First-principles data

1. cubic PbTiO₃: GGA-PBE frequency of the lowest Γ-point optical mode (negative values denote imaginary frequencies) -197.5 cm^-1
2. Ca₂ZrSnO₆ in P4/mmm: GGA-PBEsol frequency of the lowest Γ-point optical mode (negative values denote imaginary frequencies) -157.5 cm^-1
3. Au₂Cl₃ in R-3c: SevenNet-l3i5 (machine-learned potential) frequency of the lowest Γ-point optical mode (negative values denote imaginary frequencies) -116.6 cm^-1
4. HfSiO₄ in P-6m2: GGA-PBEsol frequency of the lowest Γ-point optical mode (negative values denote imaginary frequencies) 13.14 cm^-1, mean high-frequency relative permittivity 2.262, direction-averaged n(0) 1.504, birefringence (ne − no) 0.006 [expt.: HfSiO4 (phase not stated): electronic permittivity = 3.8]
5. TaS₂, ultrathin sheet: LDA frequency of the lowest Γ-point optical mode (negative values denote imaginary frequencies) 227.1 cm^-1
6. TiO₂ in Fd-3m: GGA-PBEsol (remark: doubtful) frequency of the lowest Γ-point optical mode (negative values denote imaginary frequencies) 17.30 cm^-1
7. AlBN₂ in R3m: PET-MAD-S 1.6 (machine-learned potential) frequency of the lowest Γ-point optical mode (negative values denote imaginary frequencies) 319.4 cm^-1
8. damiaoite (PtIn₂), under 1 GPa: GGA-PBEsol frequency of the lowest Γ-point optical mode (negative values denote imaginary frequencies) 141.3 cm^-1